Computed values

Compound  Space group  Theory  E_form [eV/atom]
HfAgGe  I4/mmm  r²SCAN  -0.40